r2SCAN gives rhombohedral Ni<sub>3</sub>S<sub>8</sub> [R-3] a shear modulus of 54 GPa and a Young's modulus of 130 GPa.

r2SCAN gives trigonal La<sub>3</sub>P<sub>2</sub>Se [P-3m1] a shear modulus of 44 GPa and a Young's modulus of 110 GPa.

r2SCAN+rVV10 gives monoclinic SnGeS<sub>3</sub> [P2<sub>1</sub>/c] a shear modulus of 16 GPa and a Young's modulus of 37 GPa.

r2SCAN predicts that tetragonal RuIr<sub>4</sub> [I4/m] has a shear modulus of 246 GPa and a Young's modulus of 605 GPa.

r2SCAN+rVV10 gives orthorhombic Sr<sub>2</sub>Sn [Pnma] a shear modulus of 17 GPa and a Young's modulus of 41 GPa.

r2SCAN predicts that Ba3MgO [Pm-3m] has a shear modulus of 14 GPa and a Young's modulus of 35 GPa.

r2SCAN+rVV10 predicts that tetragonal LiIn<sub>5</sub>Te<sub>8</sub> [P-42m] has a shear modulus of 14 GPa and a Young's modulus of 35 GPa.

r2SCAN+rVV10 predicts that Pr4RuHg [F-43m] has a shear modulus of 23 GPa and a Young's modulus of 61 GPa.

r2SCAN predicts that orthorhombic Ca<sub>2</sub>CuAg [Amm2] has a shear modulus of 18 GPa and a Young's modulus of 46 GPa.

r2SCAN+rVV10 predicts that CaBi2 [C2/m] has a shear modulus of 14 GPa and a Young's modulus of 38 GPa.

r2SCAN predicts that tetragonal In<sub>2</sub>TeO<sub>6</sub> [P4<sub>2</sub>/mnm] has a shear modulus of 79 GPa and a Young's modulus of 208 GPa.

PBEsol predicts that tetragonal Ta<sub>2</sub>Cu [I4/mcm] has a shear modulus of 97 GPa and a Young's modulus of 253 GPa.

r2SCAN predicts that triclinic AgZr<sub>15</sub>O<sub>32</sub> [P1] has a shear modulus of 55 GPa and a Young's modulus of 148 GPa.

r2SCAN gives tetragonal Ba<sub>24</sub>Ge<sub>7</sub>O<sub>36</sub>(CO<sub>4</sub>) [I-4m2] a shear modulus of 37 GPa and a Young's modulus of 97 GPa.

r2SCAN+rVV10 gives tetragonal Tl<sub>2</sub>ZnSiTe<sub>4</sub> [I-42m] a shear modulus of 16 GPa and a Young's modulus of 40 GPa.

r2SCAN+rVV10 predicts that orthorhombic KTb<sub>2</sub>CuS<sub>4</sub> [Cmcm] has a shear modulus of 36 GPa and a Young's modulus of 89 GPa.